First-principles data

Ru(0001), with a quarter layer of O in hcp hollows (2×2), surface Ru atom (bonded to H, O and 9 Ru; 1.1 Å below the adsorbate-free surface's top heavy atom; one of 2 alike) beside reacted SiH3(NiPr2) (split into C6H14NSi (on O and Ru) and 3 × H (on Ru)), coverage 0.99 per nm² by r2SCAN on r2SCAN+rVV10 geometries (remark: other products may be lower) → net Bader charge of the ruthenium atom in the ground state 0.27 e, net Bader charge of the core-ionized ruthenium atom, core-hole charge included -0.05 e